AM05 predicts that delta-SnAu in #194 (uniaxially strained by -1.5% along [0001]) has a density of states N(E) averaged over approximately EF ± 0.2 eV of 0.327 states/eV per atom and an average Fermi velocity of 11.76 10⁵ m/s.
r2SCAN predicts that ordered Cd0.875Mg0.125S0.875Se0.125 in #160 has a ρ_calc of 4.532 g/cc, an average nearest-neighbour interatomic distance of 2.534 Å, a cell parameter a of 4.166 Å, a cell parameter along the c axis of 81.51 Å and a ⟨d⟩ from the Mg site to its 4 NNs of 2.525 Å.
r2SCAN predicts that Hg6PbMgSe8 in #6 (fixed CdPbHg6Se8 cell) has a median optical transition energy of 3.579 eV.
AM05 gives Ni2PtCo6 in #164 a density of states N(E) averaged over approximately EF ± 0.2 eV of 0.929 states/eV per atom, a spin polarisation near the Fermi level of -66.57 % and a highest spin moment of any atom of 1.700 μ_B.
rev-vdW-DF2 predicts that C10H10Br4N2Pt in #12 has a computed minimum direct band gap of 0.526 eV.
r2SCAN gives ZnPt5 in #123 a cell volume per atom of 15 Å3/atom.
PET-OMat-S (machine-learned potential) predicts that PtPdSi in Amm2 (+1.5% uniaxial strain along [100]) has a cell volume per atom of 15 Å3/atom.
r2SCAN gives Ba3CaS4 in Pmma a formation energy from the elements of -2.4 eV/atom.
PBEsol predicts that Be3Hg2Se3Te2 in #8 has an electron effective mass m* of 0.11 m0.
v2-sregTM predicts that NbWS2Se2 in Pm has a density of states N(E) averaged over approximately EF ± 0.4 eV of 0.368 states/eV per atom.
PBEsol+D3 gives C18H12N4 in #2 (external pressure of 1.5 GPa) an electron effective mass m* of 0.87 m0.
WC predicts that YFe2S6 in P-31m has a density of states N(E) averaged over approximately EF ± 0.2 eV of 0.573 states/eV per atom and a highest spin moment of any atom of 0.000 μ_B.
PBEsol predicts that Ga2B2NAs3 in #38 has a cell volume per atom of 15 Å3/atom.
OFR2 gives NiAg2Ir in #139 a total magnetic moment per atom of 0.3 μB per atom.
HSE12 gives ordered KTa0.75Nb0.25O3 in #229 ((111) in-plane biaxial strain of +2%, no out-of-plane cell relaxation) a computed band gap of 3.6 eV.
PBEsol+DMFT gives CuSiF6 in #2 a largest long-lived d-shell local moment in the paramagnetic state of 0.970 μ_B and a largest instantaneous d-electron local moment of 0.985 μ_B.
TASK predicts that CS2 in P42/mnm (at 2 GPa) (remark: doubtful) has a directionally averaged hole effective mass (harmonic mean) of 0.812 m0.
HSE06 predicts that VSiSe in #129 has a density of states N(E) averaged over approximately EF ± 0.2 eV of 0.307 states/eV per atom.
LDA predicts that ordered Tl2Cd0.5Hg0.5Te2 in #10 (remark: doubtful: it includes the strain energy of another functional's geometry) has a formation energy from the elements of -0.1 eV/atom.
HSE06+D3 predicts that SnHf2SSe5 in #156 (biaxial ε∥ = -1%, (0001) plane) has a computed band gap of 1.0 eV.
PBEsol predicts that Al4Cu3Co2 in #47 has a formation energy from the elements of 0.2 eV/atom.
BLYP gives CuAg3Br8 in #166 (external pressure of 4 GPa) a density of states N(E) averaged over approximately EF ± 0.4 eV of 0.880 states/eV per atom.
r2SCAN-L predicts that Ag3AsO4 in P-43n (-2% biaxial strain in the (001) plane) has a density of states N(E) averaged over approximately EF ± 0.4 eV of 0.277 states/eV per atom.
HSE06 predicts that Zn2PbMg2Te5 in #119 has a cell volume per atom of 34 Å3/atom.
LDA predicts that BiMnLi in #129 (remark: not the ground state) has a total magnetic moment per atom of 1.3 μB per atom.
PBEsol gives GaBN2 in #115 (uniaxially strained by +2% along [110]) a strain energy of 3.210 meV atom⁻¹ and an axial stress under uniaxial loading (tensile positive) of 6.404 GPa.
rVV10 gives ordered Hf1.5Ti0.5Cu in #38 a density of states N(E) averaged over approximately EF ± 0.2 eV of 0.564 states/eV per atom.
SG4 gives ordered SnSi2.5Ge0.5C3 in #160 (external pressure of 5 GPa) a density of states N(E) averaged over approximately EF ± 0.4 eV of 0.099 states/eV per atom.
r2SCAN+D3(BJ) predicts that TeO2 in C2/c has an electron effective mass m* of 0.50 m0.
PBEsol predicts that Li3PtNb2 in #25 (fixed Nb2PtPd3 cell) has a density of states N(E) averaged over approximately EF ± 0.2 eV of 0.659 states/eV per atom.
Stillinger-Weber (force field) predicts that HgCd5Se4Te2 in #156 has a lowest zone-centre optic mode frequency (negative when imaginary) of 27.91 cm⁻¹.
PET-MAD-S 1.6 (machine-learned potential) gives HgZnSe2 in Cm (+0.75% uniaxial strain along [11-20]) a cell volume per atom of 26 Å3/atom.